bilayer of WSSe (S-W-Se from the bottom) on WSSe (Se-W-S from the bottom) midway between AbA BcB and AbA CaC stacking, biaxial strain ε = +4%, site order: bottom to top, uppercase = anion by optB86b-vdW (remark: not checked against measurements; sensitive to the choice of valence shells) → total energy relative to the AbA BcB configuration 18.18 meV per unit cell, interlayer separation measured between the facing planes of atoms 3.091 Å